formula & space group & case & expt. & theory & result \\
\hline
Cd4SSeTe2 & Pm & +1% [010] uniaxial strain & - & PBE & unit-cell parameter a 7.303 Å; b 4.514 Å; c lattice constant 7.707 Å; density 5.333 g cm⁻³; average nearest-neighbor distance ⟨d_NN⟩ 2.670 Å; d_min(Te–first shell) 2.800 Å \\
CaB2SnO6 & R-3 & - & a = 4.862, c = 15.95 Å (nordenskiöldine, dolomite type, X-ray powder diffraction), density 4.2 g/cm³ (nordenskioldine, dolomite type, measured specific gravity) & PBEsol & unit-cell parameter a 4.877 Å; c lattice constant 16.06 Å; density 4.163 g cm⁻³; average nearest-neighbor distance ⟨d_NN⟩ 1.549 Å; d_min(O–first shell) 1.383 Å; maximum first-shell bond length around oxygen 1.383 Å \\